Calculated properties

r2SCAN gives a Zn atom (bonded to 3 O; 3.19 Å from the defect) at an O vacancy (charge 0; the missing O was bonded to 2 In, 1 Ga and 1 Zn; nearest metals In at 1.8 Å, Zn at 1.9 Å, In at 2.3 Å, Zn at 3.2 Å and Ga at 3.2 Å) in amorphous In-Ga-Zn oxide (In:Ga:Zn = 1:3:2) (remark: such values missed their lab check; a learned potential made the glass; includes a lasting rearrangement of the glass; the sign means little, as η is near 1) a quadrupole coupling C_Q of ⁶⁷Zn of 48.0 MHz and a field-gradient asymmetry η of 0.92. rev-vdW-DF2 gives an ordered monolayer of the carboxylic acid C5H10O2 (R-COOH → RCOO* + H*, R = butyl, H* on a surface anion) on bare tetragonal SrTiO3(001), SrO-ended (3.3 molecules per nm², 1 per cell) (remark: this kind of calculation missed its lab check; such tilts were far too large) a tilt of the tails from the surface normal of 64 degrees.